First-principles data

| crystal | case | method | remark | E<sub>max</sub>(proposed path) − ΣE(separately adsorbed reactants) [eV] |
|---|---|---|---|---|
| the reaction Al(CH3)2Cl* + RhF6* → Al(CH3)2ClF* + RhF5* on Al/Rh-terminated RhAl(110) | - | optB88-vdW//rev-vdW-DF2 | the same calculation in rev-vdW-DF2 missed its lab check; no saddle, as the path falls straight to the products; further bonds break past the saddle; the top lies below the separated reactants or products | -1.44 |
| the reaction Al(CH3)2* + TiI4* → Al(CH3)2I* + TiI3* on Al-terminated γ-TiAl(110) | - | RPBE//rev-vdW-DF2 | may include the slab's own magnetism; an adsorbed state has a lower form, perhaps behind a barrier; a lower minimum lies just before the saddle; no saddle, and the path may rise further; a reactant or product has no intact minimum; the top lies below the separated reactants or products | -1.04 |
| the reaction hfac* + CH3OH* → Hhfac* + CH3O* on Rh(111) | Hhfac: hexafluoroacetylacetone (enol), hfac: hexafluoroacetylacetonate | r2SCAN+rVV10//rev-vdW-DF2 | the same calculation in rev-vdW-DF2 missed its lab check; a lower minimum lies just before the saddle; no saddle was found on the path; the slab's lower magnetic state isn't used | 0.11 |
| Al(C<sub>2</sub>H<sub>5</sub>)<sub>3</sub>* + TaCl<sub>5</sub>* → Al(C<sub>2</sub>H<sub>5</sub>)<sub>3</sub>Cl* + TaCl<sub>4</sub>* step on the (110) surface of Al<sub>3</sub>Ta with Al termination | - | r2SCAN+rVV10//rev-vdW-DF2 | the same calculation in rev-vdW-DF2 missed its lab check; the program warned about an electronic state; close to its periodic image, so may depend on the cell's size; a lower path, on which other bonds change too, may exist; a much lower path may exist; no saddle was found on the path; further bonds break past the saddle | 1.87 |
| the reaction ScI2* + H* → ScI* + HI* on Al/Sc-terminated Al3Sc(111) | - | optB88-vdW//rev-vdW-DF2 | the same calculation in rev-vdW-DF2 missed its lab check; no saddle, and the path may rise further; the top lies below the separated reactants or products | 2.54 |
| *Ta(NH<sub>2</sub>)I<sub>2</sub> + *H → *Ta(NH<sub>2</sub>)I + *HI step over N-terminated ε-phase TaN(10-11) | - | RPBE//rev-vdW-DF2 | a much lower path may exist; no saddle, and the path may rise further | 3.01 |
| reaction AlF* + H* → Al* + HF* on Al/Ir-terminated IrAl(110) | - | rev-vdW-DF2 | this method missed its lab check; no saddle was found on the path; the top lies below the separated reactants or products | 2.52 |
| the reaction CH3OH* + Cl* → CH3O* + HCl* on Mo(110) | - | r2SCAN+rVV10//rev-vdW-DF2 | the same calculation in rev-vdW-DF2 missed its lab check; probably too high; no saddle, and the path may rise further | 1.36 |
| reaction Hf(N(CH3)2)2* + H* → Hf(N(CH3)2)* + HN(CH3)2* on Si-terminated HfSi(210) (axes b < c < a) | - | r2SCAN+rVV10//rev-vdW-DF2 | the same calculation in rev-vdW-DF2 missed its lab check; a lower minimum lies just before the saddle; no saddle was found on the path | 1.34 |
| reaction Ru(cymene)* + O* → Ru(cyclo[C(CH(CH3)2)CHCHC(CH2)CHCH])* + OH* on Ru(0001) | cymene: p-cymene | RPBE//rev-vdW-DF2 | no saddle, and the path may rise further | 1.48 |
| reaction NH<sub>3</sub>* + F* → NH<sub>2</sub>* + HF* on Si-terminated NiSi<sub>2</sub>(111) | - | RPBE//rev-vdW-DF2 | no saddle was found on the path; the top lies below the separated reactants or products | 0.98 |
| the reaction SiI* + H* → HI* + Si* on Si-terminated IrSi(011) (axes b < a < c) | - | rev-vdW-DF2 | this method missed its lab check; an adsorbate has partly split; no saddle, and the path may rise further | 1.20 |
| the reaction IrCl(CO)3* + Zn(C2H5)* → Zn(C2H5)Cl* + Ir(CO)3* on Ir(111) | - | rev-vdW-DF2 | this method missed its lab check; no saddle, and the path may rise further | 0.07 |
| WCl<sub>6</sub> + SiH<sub>3</sub> → WCl<sub>5</sub> + SiH<sub>3</sub>Cl reaction with all species adsorbed on the Si-terminated (112) surface of the tetragonal phase of WSi<sub>2</sub> | - | optB88-vdW//rev-vdW-DF2 | the same calculation in rev-vdW-DF2 missed its lab check; no saddle, as the path falls straight to the products | 0.28 |
| the reaction Mo(NH)Br2* + H* → Mo(NH)Br* + HBr* on Mo/N-terminated β-Mo2N(001) | - | rev-vdW-DF2 | this method missed its lab check; close to its periodic image, so may depend on the cell's size; probably too high; no saddle, and the path may rise further | 2.17 |
| elementary step TiI4* + H* → TiI3* + HI* on TiSi(210) with Si termination (b < c < a setting) | - | RPBE//rev-vdW-DF2 | probably too high; no saddle, and the path may rise further | 1.69 |